Computed values

Crystal, Symmetry, Method, Mixing energy relative to RbInS2 and RbInSe2 in the R-3m structure [meV per atom]
In2Rb2Se3S, Pm, HSE06, 6.882